Calculated properties

With PBEsol+DMFT, we obtain for orthorhombic AgNiCaSi2 (F222) a theoretical band gap E_g of 0.00 eV.